{"formula": "CsTiO6I", "sg": "P312", "case": "-1% biaxial strain in the (0001) plane", "xc": "DFT-PBEsol", "lowest zone-center optical phonon frequency (negative if imaginary) [1/cm]": 54.63, "one-third of the trace of the high-frequency dielectric tensor": 3.626, "directionally averaged long-wavelength refractive index": 1.904, "ne − no": -0.381}
{"formula": "RbMg4SbBi2", "sg": "P4/mmm", "xc": "DFT (LDA)", "lowest zone-center optical phonon frequency (negative if imaginary) [1/cm]": 43.23}